Simulation summary

crystal, symmetry, system, method, remark, strain energy per atom [meV per atom]
Fe5CoPd2Ni2, "P4/mmm, no. 123", -2% biaxial strain in the (001) plane, r2SCAN, doubtful, 5.294